First-principles data

- underdense amorphous InGaZnO4 of density 5.53 g/cm³, In atom (bonded to 6 O; 3.38 Å from the defect) at an O vacancy holding two H (charge 0; as two H on metals; the missing O was bonded to 1 In and 2 Ga; nearest metals Ga at 1.6 Å, In at 2.2 Å, Ga at 2.5 Å, Zn at 2.9 Å and Ga at 3.6 Å): r²SCAN (remark: such values missed their lab check, which had only other elements; a learned potential made the glass) ¹¹⁵In nuclear quadrupole coupling constant (C_Q) -148 MHz, electric field gradient asymmetry parameter 0.53
- a-SiO2 terminated by OH at an areal density of 4.1 nm⁻², band of the O-H stretch of hydrogen-bonded OH bonded to Si (the 3rd highest in wavenumber of 3 such; one mode per cell) at the reacting site before the step O-H* + O-Hf(C5H5)(NMe2)2* → (O)2Hf(C5H5)(NMe2)* + HNMe2 (earlier: HfCp(NMe2)3 binds at O-H and loses NMe2 as HNMe2), simulation cell of 1.5 nm²: r²SCAN+rVV10 (remark: such values missed their lab check in r2SCAN+rVV10; one small patch, and a learned potential made the glass; rough for a hydrogen-bonded group) anharmonic frequency (Morse estimate) 2736 1/cm
- pristine monoclinic HfO2(-111), C atom (bonded to 3 H and Si; one of 2 alike) of intact adsorbed SiMe2(NMe2)2, surface coverage 0.76 nm⁻²: PBEsol ΔSCF on r²SCAN+rVV10 geometries (remark: not checked against measurements; at best metastable, as a reacted form is lower) ΔEb(C 1s) vs. C bound to 3 H and one Si in gaseous (CH3)2Si[N(CH3)2]2 -0.03 eV